| Crystal | System | Theory | Result |
|---|---|---|---|
| isolated system of one neutral magnesium atom and one neutral niobium atom | unrestricted formalism, lowest electronic state obtained | scalar-relativistic r2SCAN | expectation value of S² (0.2 Å apart) 3.75; expectation value of S² (0.25 Å apart) 0.75; expectation value of S² (0.3 Å apart) 0.75; expectation value of S² (0.35 Å apart) 0.75; expectation value of S² (0.4 Å apart) 0.75; expectation value of S² (0.45 Å apart) 3.76 |
| isolated system of one neutral barium atom and one neutral tungsten atom | unrestricted formalism, lowest electronic state obtained | scalar-relativistic r2SCAN | expectation value of S² (1.5 Å apart) 1.01; expectation value of S² (1.6 Å apart) 1.01; expectation value of S² (1.8 Å apart) 1.01; expectation value of S² (2 Å apart) 1.01; expectation value of S² (2.2 Å apart) 6.10; expectation value of S² (2.4 Å apart) 6.14 |
| an isolated pair of neutral Na and Sr atoms | lowest electronic state found, spin-unrestricted | scalar-relativistic r2SCAN | expectation value of S² (3 Å apart) 0.78; expectation value of S² (3.25 Å apart) 0.78; expectation value of S² (3.5 Å apart) 0.79 |
| isolated system of one neutral silicon atom and one neutral cesium atom | unrestricted formalism, lowest electronic state obtained | scalar-relativistic r2SCAN | expectation value of S² (2 Å apart) 0.76; expectation value of S² (2.2 Å apart) 0.76; expectation value of S² (2.4 Å apart) 3.75; expectation value of S² (2.6 Å apart) 3.75; expectation value of S² (2.8 Å apart) 3.75 |
| isolated system of one neutral lithium atom and one neutral hafnium atom | unrestricted formalism, lowest electronic state obtained | scalar-relativistic r2SCAN | expectation value of S² (0.9 Å apart) 0.78; expectation value of S² (1 Å apart) 0.79; expectation value of S² (1.1 Å apart) 0.81; expectation value of S² (1.2 Å apart) 0.83; expectation value of S² (1.3 Å apart) 0.84; expectation value of S² (1.4 Å apart) 0.86 |
| isolated system of one neutral manganese atom and one neutral gold atom | unrestricted formalism, lowest electronic state obtained | scalar-relativistic r2SCAN | expectation value of S² (0.3 Å apart) 0.00; expectation value of S² (0.35 Å apart) 0.00; expectation value of S² (0.4 Å apart) 0.00; expectation value of S² (0.45 Å apart) 0.00; expectation value of S² (0.5 Å apart) 2.01; expectation value of S² (0.6 Å apart) 2.33 |
| isolated system of one neutral manganese atom and one neutral lead atom | unrestricted formalism, lowest electronic state obtained | scalar-relativistic r2SCAN | expectation value of S² (2.4 Å apart) 5.44 |
| isolated system of one neutral tin atom and one neutral platinum atom | unrestricted formalism, lowest electronic state obtained | scalar-relativistic r2SCAN | expectation value of S² (1.5 Å apart) 0.00; expectation value of S² (1.6 Å apart) 0.00; expectation value of S² (1.8 Å apart) 0.00; expectation value of S² (2 Å apart) 0.00; expectation value of S² (2.2 Å apart) 0.00 |